Simulation summary

Calculations on the reaction Hf(OtBu)4 → C16H35HfO4* + H* (by C-H scission; Hf(OtBu)4 = tetrakis(tert-butoxo)hafnium) at a full inhibitor layer of 3-hexyne (bound by hexyne → C6H9* + ½ H2; 2.7 per nm²) on bare (111) face of copper (1.48 nm² surface unit cell) with r2SCAN+rVV10 (remark: the inhibitors move aside, over an unknown barrier) yield a reacting C-H distance at the transition state of 1.89 Å, a reacting H-Cu distance at the transition state of 1.85 Å and a reacting C-Cu distance at the transition state of 2.20 Å.
With r2SCAN+rVV10, we obtain for the reaction Ru(EtCp)2 → C14H17Ru* + H* (by C-H scission; Ru(EtCp)2 = bis(ethylcyclopentadienyl)ruthenium) at a full inhibitor layer of butylamine (bound by BuNH2 → C4H10N* + ½ H2; 2.5 per nm²) on bare Ru(0001) (1.57 nm² cell) (remark: an unconfirmed saddle) a reacting C-H distance at the transition state of 1.48 Å, a reacting H-Ru distance at the transition state of 1.75 Å and a reacting C-Ru distance at the transition state of 2.24 Å.